Computed values

amorphous Ga2O3, Ga atom (with a share of the trapped electrons; neighbours O at 2.11, 2.17 and 2.18 Å; nearest metal Ga at 3.08 Å; 3.15 Å from the defect) at interstitial H (charge -1; as a hydroxyl; nearest metals Ga at 2.5 Å, Ga at 2.6 Å, Ga at 2.9 Å, Ga at 3.2 Å and Ga at 3.2 Å) by HSE06 ΔSCF on r2SCAN geometries (remark: not checked against measurements; a learned potential made the glass; it may ionize in a larger cell; metals trap two of the electrons; without the cell's charged background, about 0.2 eV higher per unit of positive charge) → core-electron binding energy shift ΔCEBE of Ga 2p from the Ga mean in the defect-free film -1.89 eV
Ga-Zn-O in the amorphous phase (Ga:Zn at. ratio 5:1), Ga atom (neighbours O at 1.84, 1.84 and 1.86 Å; H at 1.62 Å; nearest metal Ga at 3.05 Å; 1.62 Å from the defect) at an O vacancy with one H 2.2 Å away (charge -1; as H on metal; the missing O was bonded to 2 Ga and 1 Zn; the metals nearest to the vacant site are Ga at 1.6 Å, Ga at 1.7 Å, Zn at 2.4 Å, Ga at 3.0 Å and Ga at 3.1 Å) by HSE06 ΔSCF on r2SCAN geometries (remark: not checked against measurements; a learned potential made the glass; metals trap two of the electrons; without the cell's charged background, about 0.2 eV higher per unit of positive charge) → core-electron binding energy shift ΔCEBE of Ga 2p from the Ga mean in the defect-free film 0.44 eV